chlorine atom adsorbed on the (10-11) surface of ruthenium, 1.5 × 10¹⁴ Cl atoms/cm², lowest-energy position; rev-vdW-DF2; lowest of three vibrational eigenfrequencies with only the Cl atom free to move: 121 cm^-1; middle of the three vibrational frequencies of Cl (host atoms fixed): 136 cm^-1; Cl vib. freq. (fixed host, max. of 3 modes): 255 cm^-1
added chlorine atom in amorphous Ta50C25N25, in one cell, at the highest saddle of the easiest endless path, with nearby atoms Ta 2.44, Ta 2.48, C 2.49, Ta 2.51, Ta 2.62, N 2.70, C 2.76, N 2.77, C 2.79, Ta 2.83, Ta 3.00 Å away; DFT-r2SCAN (remark: a learned potential made the glass; no mode is imaginary here, as the unstable one also moves the host); vibration frequency of the softest of the three chlorine modes in a static host: 251 cm^-1; Cl vibrational frequency (host atoms fixed, middle of three modes): 285 cm^-1; ω_max of the three Cl vibrational modes in the frozen-host approximation: 397 cm^-1
subsurface interstitial Cl under the Ti(0001) surface, 1.9 Cl atoms/nm², most stable site 2.15 to 4.3 Å deep; rev-vdW-DF2 (remark: magnetic, but relaxed without spin); lowest of three vibrational eigenfrequencies with only the Cl atom free to move: 311 cm^-1; middle of the three vibrational frequencies of Cl (host atoms fixed): 313 cm^-1; Cl vib. freq. (fixed host, max. of 3 modes): 353 cm^-1